| Compound | Space group | System | Theory | Remark | Electronic density of states near the Fermi level (within about 0.2 eV) [states/eV per atom] |
|---|---|---|---|---|---|
| Sr2Cu3Al6 | P-62m, no. 189 | (10-10) facet, 20.1 Å film | r2SCAN+D3(BJ)-ATM | doubtful | 0.319 |
| AgAl3 | Pmmn, no. 59 | (010) facet, 8.0 Å film | r2SCAN+rVV10 | doubtful | 0.319 |
| Sr2Au2Al | Fdd2, no. 43 | (100) facet, 10.8 Å film | HSEsol | - | 0.387 |
| KTl | - | (11-20)-oriented slab, about 11 Å thick, with In for the outermost Tl | PBEsol | - | 0.566 |